amorphous gallium-zinc oxide (1:5 Ga:Zn), Zn atom (bonded to 4 O; to 3 O without the defect; 2.54 Å from the defect) at interstitial H (charge +1; as a hydroxyl; nearest metals Zn at 2.4 Å, Zn at 2.5 Å, Zn at 2.6 Å, Zn at 2.6 Å and Ga at 2.8 Å) by HSE06 on r²SCAN geometries (remark: such values missed their lab check; a learned potential made the glass) → nuclear quadrupole coupling constant C_Q of ⁶⁷Zn 28.3 MHz
amorphous indium-zinc oxide (1:2 In:Zn), Zn atom (bonded to 4 O; 2.74 Å from the defect) at an O vacancy holding two H (charge +2; as one H on metal and a hydroxyl; the missing O was bonded to 2 In and 2 Zn; nearest metals In at 2.1 Å, Zn at 2.1 Å, Zn at 2.4 Å, In at 2.8 Å and Zn at 3.0 Å) by LAK on r²SCAN geometries (remark: such values missed their lab check; a learned potential made the glass) → nuclear quadrupole coupling constant C_Q of ⁶⁷Zn -19.5 MHz